Calculated properties

Task: estimate the PET-OMAD-S (machine-learned potential) result for Ga8As5Sb3 (Cm) (+1.5% strain applied along the [001] axis).
Answer: strain energy E_s 1.458 meV per atom and σ_uniaxial (tensile > 0) 1.263 GPa

Task: estimate the GGA-PBE result for ZrSiC2 (R3m) (+3% biaxial strain in the (0001) plane).
Answer: strain energy E_s 21.32 meV per atom and average in-plane normal stress (+ tensile, − compressive) 8.070 GPa

Q: What does GGA-PBEsol give for Zn2SSe (P-4m2) (biaxial ε_∥ = -1.5%, (100) plane)?
A: The strain energy E_s is 4.111 meV per atom and the average in-plane normal stress (+ tensile, − compressive) is -2.006 GPa.

Task: estimate the GGA-PBEsol result for cubic Rb2PtI6 (biaxial ε_∥ = +1.5%, (001) plane).
Answer: strain energy E_s 0.707 meV per atom and average in-plane normal stress (+ tensile, − compressive) 0.187 GPa

Q: What does GGA-PBEsol give for corundum-type In2O3 (R-3c) (+0.75% uniaxial strain along [11-20])?
A: The strain energy E_s is 0.377 meV per atom and the σ_uniaxial (tensile > 0) is 1.383 GPa.

Q: What does SCAN give for an atomically thin sheet of gallium selenide (GaSe) (both in-plane lattice constants changed by +1.5%)?
A: The strain energy E_s is 4.804 meV per atom and the average in-plane stress σ_2D (+ tensile, − compressive) is 1.698 N/m.

Q: What does CHGNet 0.3.0 (machine-learned potential) give for manganese telluride (MnTe) (Cmcm) (biaxial ε_∥ = +4.5%, (001) plane) (remark: doubtful)?
A: The strain energy E_s is 24.15 meV per atom and the average in-plane normal stress (+ tensile, − compressive) is 3.441 GPa.

Task: estimate the CHGNet 0.3.0 (machine-learned potential) result for ZrTaC2 (R-3m) (+3% shear strain between [1-100] and [0001]).
Answer: strain energy E_s 2.621 meV per atom and shearing stress 2.389 GPa